At the r2SCAN level, hexagonal GdNiZn (10-10) (P-62m) (outermost layer Zn, subsurface GdNiZn and, on the other side, outermost layer Ni, subsurface Gd) shows an average surface formation energy of 1.35 J/m^2 and an average isotropic surface stress (positive = tensile) of 0.4 N/m.

At the HSE06 on a learned potential's paths level, Be migration by the vacancy mechanism in wurtzite BeO (P63mc) (charge: 2, path: the easiest) shows an activation energy for migration of 1.38 eV.

At the r2SCAN level, Cl on O's site next to Cl on O's site in α-Al2O3 (R-3c) shows a lowest calculated energy vs. the NN pair (charge +2, separation 3.79 Å) of 1.26 eV, a lowest calculated energy vs. the NN pair (charge +2, separation 3.96 Å) of 0.25 eV and a lowest calculated energy vs. the NN pair (charge +2, separation 4.34 Å) of 0.54 eV.

At the r2SCAN+rVV10 with HSE06 band edges level, potassium on the barium site in orthorhombic Ba2ZnSb2 (Ibam) shows an E(0/−1) - E_VBM of 0.02 eV and an E_CBM - E(0/−1) of 0.78 eV.

At the r2SCAN+rVV10 level, rhombohedral SrAgTeI (R-3m) shows an E_exf per unit area of 10.9 meV/Å^2, an E_exfoliation of 26 meV per atom, a single-layer ionization energy (IE) of 5.67 eV and a single-layer electron affinity of 3.38 eV.

At the HSE06 level, N vacancy in wurtzite AlN (P63mc) shows an E(+3/+2) - E_VBM of 0.83 eV, an E_CBM - E(+3/+2) of 4.77 eV, an E(+2/+1) - E_VBM of 0.92 eV, an E_CBM - E(+2/+1) of 4.68 eV, an E(+1/0) - E_VBM of 4.24 eV and an E_CBM - E(+1/0) of 1.36 eV.

At the r2SCAN level, tetragonal HfRh4Zn2Si (112) (P4/mmm) (outermost layer 2 Rh, subsurface HfZn2Si) shows a vacuum work function of 4.79 eV.

At the HSE06 level, lanthanum on the hafnium site in orthorhombic HfO2 (Pca2_1) (remark: the host may rearrange around La_Hf(+1)) shows a total magnetic moment in charge state +1 of 2 μ_B.